Simulation summary

monoclinic intermetallic TaTiNbMo<sub>3</sub> [P2<sub>1</sub>/m] | DFT-PBEsol | calculated VBM–CBM gap 0.00 eV
trigonal Hf<sub>2</sub>WSi<sub>3</sub>C<sub>6</sub> [P3m1] | SCAN | calculated VBM–CBM gap 0.00 eV
WIrCo2 [Cmcm], +0.8% biaxial strain in the (010) plane | DFT (r2SCAN) | calculated VBM–CBM gap 0.00 eV
In2NbBr6 [C2/m] | PBEsol+DMFT | calculated VBM–CBM gap 0.00 eV
rhombohedral indium aluminum gallium selenide (In<sub>2</sub>AlGaSe<sub>6</sub>) [R3m] | MS1 | calculated VBM–CBM gap 0.94 eV
orthorhombic intermetallic AgAuBi<sub>8</sub> [C222], on the lattice of AgAuSn8 | MS2 | calculated VBM–CBM gap 0.00 eV
cubic intermetallic HfCo<sub>2</sub>Sn [Pm-3m] | DFT (LDA) | calculated VBM–CBM gap 0.00 eV
monoclinic molybdenum tantalum tin selenide (MoTa<sub>2</sub>SnSe<sub>8</sub>) [P2/m] | BEEF-vdW | calculated VBM–CBM gap 0.00 eV